First-principles data

- SrCuP in No. 187: vdW-DF2 electronic density of states near the Fermi level (within about 0.4 eV) 0.199 states/eV per atom
- NbWS3Se in No. 156, neutral Se monovacancy (site 1 of 2), cell size N_atoms = 48: HSE06 (remark: doubtful: the cells may differ in a second way, such as a distortion that only some of them made, so their differences needn't come from the stated change) electronic density of states near the Fermi level (within about 0.4 eV) 0.315 states/eV per atom